Calculated properties

Crystal & Symmetry & System & Method & Remark & Highest Γ-point phonon frequency [cm⁻¹] \\
\hline
MnZn2CoSe4 & P-42m & +0.75% uniaxial strain along [001] & PBEsol & doubtful; without LO-TO splitting & 274 \\